DFT results

formula; symmetry; case; method; remark; result
Si; Fd-3m, cubic; rhenium on the silicon site at the undissociated 60° dislocation, Burgers vector 1/2⟨110⟩, line along ⟨110⟩, glide plane (111), core structure: glide set, with a 5/7 ring and its core atoms paired along the line, one defect per 15.4 Å of line; r²SCAN; this method missed its lab check; binding energy to the dislocation in charge state 0 (positive = attractive) 1.04 eV
Th diffusion along the Σ3(111)[1-10] symmetric tilt GB in fcc Ir; -; -; r²SCAN; this method missed its lab check; "energy of substitutional Th above the most favourable Th configuration there 0.00 eV; excess energy of the Th_Ir–V_Ir defect complex over the most favorable Th state there 0.27 eV"
alpha-cristobalite SiO2 (101) surface carrying 4.9 × 10¹⁴ single silanols/cm²; -; "band of the Si-O stretch of O bonded to Mo and Si (mixed with the Mo-O stretch of O bonded to Mo and Si; one mode per cell) at the reacting site before the step O-MoOCl3* + H2S → O-MoOCl2(SH)* + HCl (earlier: MoOCl4 binds at O-H and loses Cl as HCl), 1.6 nm² supercell"; GGA-PBEsol; -; average length of the stretching bonds 1.668 Å
GaAs; F-43m; Zn on Ga's site at the Ga core of the perfect 60° dislocation, Burgers vector 1/2⟨110⟩, line along ⟨110⟩, glide plane (111), core structure: glide set, with a 5/7 ring and a single period, one defect per 16.0 Å of line; r²SCAN; "this method missed its lab check in Si; includes the potential of a charged line, which depends on the cell"; "defect–dislocation binding energy at EF = EV + 0.16 eV, positive for attraction 0.32 eV; defect–dislocation binding energy at EF = EV + 0.72 eV, positive for attraction 0.32 eV"
β-Ga2O3; -; substitutional Sb on the Ga site (Sb_Ga), 6-coordinate Ga site, mean Ga–O bond length 2.00 Å, spin-only moments 0 μB (charge +2) and 1 μB (charge +1); r²SCAN; "one charge is never the lowest (negative U); the host also self-traps holes; such energies were too low in their lab check"; vertical emission energy for recombination of a valence band hole with the defect in charge state +1 1.64 eV
rutile GeO2; P42/mnm, tetragonal; substitutional Tc on the Ge site (Tc_Ge), global-minimum configuration found for each charge state; DD-r²SCAN; not checked against measurements; "trap level Et − Ev (2+/+) 0.84 eV; pressure derivative of the (+2/+1) level position above the valence-band maximum -2 meV/GPa; d(EC − ET)/dp, +2/+1 level 54 meV/GPa"
amorphous oxide of In and Ga in the atomic ratio 1:2; -; "In atom (bonded to 6 O; to 5 O without the defect; 3.51 Å from the defect) at interstitial H (charge -1; as H on metal; nearest metals Ga at 1.7 Å, In at 2.1 Å, Ga at 2.5 Å, Ga at 3.1 Å and Ga at 3.4 Å)"; r²SCAN; "not checked against measurements; a learned potential made the glass; usually not the lowest form at this charge; without the cell's charged background, about 0.2 eV higher per unit of positive charge; with the core hole its sign may differ"; "initial-state indium 1s core-electron binding energy minus its mean value in the film without defects 0.32 eV; initial-state contribution to the In 1s binding energy shift, referenced to the same atom with no defect present 0.03 eV"
sapphire (Al2O3); -; Si-N pair (Si_Al–N_O), global-minimum configuration found for each charge state; DD-r²SCAN; not checked against measurements; "trap level Et − Ev (0/2-) 8.68 eV; pressure derivative of the (0/-2) level position above the valence-band maximum 41 meV/GPa; d(EC − ET)/dp, 0/-2 level 10 meV/GPa"
wurtzite AlN; P63mc, hexagonal; substitutional Ti on the Al site (Ti_Al), q = -1, S = 2/2, without phonon–carrier scattering, n_def = 1×10²⁰ cm⁻³; HSE06 (partly with r²SCAN force constants) + T-matrix and Boltzmann transport; "the same calculation in r2SCAN missed its lab check on dopants that give free carriers; the defect's scattering is probably a little low; leaves out scattering by the defect's spin or reorientation"; "κL (⊥ c, 300 K) 155 W m⁻¹ K⁻¹; lattice thermal conductivity along the c axis at 300 K 148 W m⁻¹ K⁻¹"
clean, distorted cubic TaN(100) surface; -; "Cl atom (in Cl2In; bonded to In, and to Ta of the surface; one of 2 alike) of reacted InCl3 (split into Cl2In (on Ta) and Cl (on Ta)), surface concentration Γ = 0.65 nm⁻²"; PBEsol ΔSCF on r²SCAN+rVV10 geometries; "not checked against measurements; the thin slab distorts; the surface is metastable, as it has a lower form; the slab is probably too thin, so it may be 0.4 eV off; other products may be lower"; Cl 2p3/2 BE shift (after adding the work function of the surface without adsorbates, reference: Cl attached to In in InCl3 vapor) -3.74 eV
SiH3SiH2 adsorbed on Si-terminated tetragonal MoSi2(112) precovered with 3.6 (Cp) per nm²; -; 1.65 nm² surface supercell; rev-vdW-DF2; "this method missed its lab check on clean surfaces; the search may have missed a lower arrangement of the layer; the clean surface's cell may differ in width"; change in adsorption energy relative to the clean surface (positive = weaker binding) 1.02 eV
wurtzite GaN; P63mc; Sr on Ga's site, charge +1, spin 1, about Cs symmetry, nucleus: Ga with 4 N at 1.91 to 1.99 Å, 1.99 Å from the atom with the most spin, mean of 2 alike; DD-PBE0 on HSE06 geometries; -; "CQ(⁶⁹Ga) 25.3 MHz; local spin population from Voronoi analysis -0.004 electrons"
interstitial hydrogen near the interface between amorphous Y2O3 and the underlying amorphous SiO2; -; in a-Y2O3, 5.6 Å from interface 2, nearest neighbours 1 O + 1 Y (q = +1) and 4 Y (q = -2); HSE06; "one site in one model; one charge is only metastable; the glass itself may hold the carrier; its depth differs with its charge; this method missed its lab check; includes rebonding"; "E − EV of amorphous Y2O3 for the vertical -2 → -1 transition 3.23 eV; structural relaxation energy after vertical charging, q = -2 to q = -1 2.16 eV; mass-weighted displacement ΔQ between charge states -1 and -2 7.8 amu^½ Å"
vacancy-compensated Sr-doped Hf0.5Zr0.5O2 in the antipolar Pbca structure, 3.12% Sr on cation sites, 1.56% V_O on O sites; -; coherent with the (111) plane of the polar phase at 0% biaxial strain, in its own most stable orientation, one SQS supercell (Zr16Hf15SrO63); r²SCAN+rVV10; -; "average volume per cation 33.71 Å³; mean in-plane stress (tensile positive) 1.1 GPa"
a Si vacancy near the interface of Si4O5N2 on Si(001); -; 7.7 Å into the Si from interface 1, at a site bonded to 4 Si; r²SCAN; "one site in one model; a broken-symmetry spin state; the same calculation in HSE06 missed its lab check"; effective correlation energy U_eff at charge state -1 0.31 eV
amorphous 2:1:3 indium-gallium-zinc oxide; -; "Zn atom (with a share of the trapped electrons; neighbours O at 1.89, 1.94 and 2.10 Å; nearest metal Zn at 2.44 Å; 2.51 Å from the defect) at interstitial H (charge -1; as a hydroxyl; nearest metals Zn at 2.5 Å, Ga at 2.7 Å, Zn at 2.7 Å, In at 2.9 Å and In at 2.9 Å)"; r²SCAN; "not checked against measurements; a learned potential made the glass; it may ionize in a larger cell; metals trap two of the electrons, and in HSE06 such forms are almost never as stable as charge +1; includes a lasting rearrangement of the glass; without the cell's charged background, about 0.2 eV higher per unit of positive charge; with the core hole its sign may differ"; "initial-state zinc 1s core-electron binding energy minus its mean value in the film without defects 0.69 eV; initial-state contribution to the Zn 1s binding energy shift, referenced to the same atom with no defect present 0.93 eV"